Formula; Symmetry; System; Method; Remark; Result
Cu2MnSn; Ama2; -; PBEsol; not the ground state; "lattice constant a 4.263 Å; lattice constant b 9.456 Å; lattice constant c 5.541 Å; density 8.942 g/cm³; mean distance to the nearest neighbour 2.594 Å; shortest distance from Cu to its first shell of neighbours 2.548 Å"
Ti3HfCN3; R3m; +4.5% biaxial strain parallel to (0001); r2SCAN; -; "lattice constant a 3.211 Å; lattice constant c 29.20 Å; density 7.189 g/cm³; mean distance to the nearest neighbour 2.191 Å; shortest distance from N to its first shell of neighbours 2.149 Å; longest distance from N to its first shell of neighbours 2.282 Å"
ordered SnSe1.25S0.75; Cm; uniaxial strain ∥ [100]: +1%; PBE; -; "lattice constant a 13.41 Å; lattice constant b 7.582 Å; lattice constant c 7.797 Å; density 4.964 g/cm³; mean distance to the nearest neighbour 2.671 Å; shortest distance from Sn to its first shell of neighbours 2.615 Å"
ZnSnAs2; P-4m2; keeping the ZnSnP2 lattice; PBE; without LO-TO splitting; highest zone-center phonon frequency 273 cm⁻¹